The recoil ejection of O from the surface of initially bare Al(100), then modified (added O: 6.3 per nm²) (kick along the outward normal to the O atom, which has 3 O-Al bonds to the surface and is outermost, 1.27 nm² cell at 0 K, one trajectory after a recoil of 11.14 eV) was studied in r2SCAN molecular dynamics, where its force pulling the O back (at 53.33 fs) equals 0.41 eV/Å and its force pulling the O back (at 66.39 fs) equals 0.21 eV/Å.
The recoil ejection of O from the surface of bare Cu2O(111) (kick along the outward normal to the O atom, which has 4 O-Cu bonds to the surface and lies 1.14 Å below the highest atom, 1.24 nm² cell at 0 K, one trajectory after a recoil of 7.456 eV) was studied in r2SCAN molecular dynamics, where its force pulling the O back (at 65.62 fs) equals 0.47 eV/Å and its force pulling the O back (at 86.62 fs) equals 0.14 eV/Å.